{"formula": "hexagonal SiC", "sg": "P6_3mc", "case": "B interstitial at the Si-core 90° basal Shockley partial dislocation, 4H polytype, Burgers vector 1/3⟨1-100⟩, line along ⟨11-20⟩, glide plane (0001), core structure: glide set, with the double-period reconstruction, one defect per 12.3 Å of line", "xc": "DFT-r2SCAN", "nearest-neighbor distance of B at the dislocation core, charge state +1 [Å]": 1.49, "net atomic charge of B at the dislocation core from Löwdin population analysis, charge state +1 [e]": -0.40, "distance r from the core center, most stable site, charge state +1 [Å]": 0.6, "excess Voronoi volume, in the undecorated dislocation core, of the lowest-energy site for defect charge +1 [%]": 7.9}